Calculated properties

Formula & Space group & System & Theory & Result \\
\hline
TaMnCo$_2$ & Fm-3m, #225 & molybdenum dopant on a manganese site (MoMn), 1/8 substitution & r²SCAN+rVV10 & electronic DOS in a window of about ±0.4 eV centered on the Fermi energy 0.438 states/eV per atom; spin polarization near the Fermi level 69.70 %; total spin magnetic moment of the cell 46.6 μ_B; maximum atom-resolved spin moment 3.684 μ_B \\
CaMg$_2$Cu$_2$ & I4/mmm, #139 & - & HSE12s & electronic DOS in a window of about ±0.4 eV centered on the Fermi energy 0.396 states/eV per atom \\